| Formula | Symmetry | System | Functional | Remark | Electron effective mass [mₑ] | expt. |
|---|---|---|---|---|---|---|
| BaB<sub>2</sub>S<sub>4</sub> | Cc | (100)-plane biaxial strain: +1.2% | PBEsol+D3 | doubtful: the k-points may have missed a band edge, or a crossing of bands | 1.24 | - |
| LiHNb<sub>2</sub>O<sub>6</sub> | R3 | at 3 GPa | WC | doubtful | 1.54 | - |
| BaTiS<sub>2</sub>H<sub>2</sub> | Pmm2 | - | GLLB-SC | - | 0.62 | - |
| sodium aluminum phosphide (Na<sub>3</sub>AlP<sub>2</sub>) | C2/c | (001)-plane biaxial strain: -1.5% | LDA | doubtful | 0.21 | - |
| NaCl-type AgCl | - | (001)-plane biaxial strain: -0.5% | TASK | - | 0.30 | unstrained AgCl (Fm-3m): electron mass 0.43 m_e |
| cesium potassium tin chloride (CsKSnCl<sub>6</sub>) | F-43m | - | MS2 | - | 0.58 | - |
| KNiPS<sub>4</sub> | P4<sub>2</sub>/mnm | (001)-plane biaxial strain: +3% | TPSS | - | 1.31 | - |
| Pt<sub>4</sub>S<sub>7</sub>Te | R3m | - | PBEsol | - | 0.35 | - |
| lead zirconium titanium oxide (Pb<sub>2</sub>ZrTiO<sub>6</sub>) | P4/mmm | at 2.5 GPa | PBEsol | doubtful | 0.74 | - |
| zirconium oxide (ZrO<sub>2</sub>) | P2<sub>1</sub>/c | using the TiO<sub>2</sub> cell parameters | SCAN | doubtful | 0.95 | - |
| indium aluminum gallium selenide (In<sub>3</sub>AlGa<sub>2</sub>Se<sub>6</sub>) | - | sheet | rVV10 | - | 0.17 | - |
| lithium bismuth vanadium oxide (LiBiV<sub>4</sub>O<sub>12</sub>) | P-1 | at 7.5 GPa | r2SCAN | doubtful | 2.15 | - |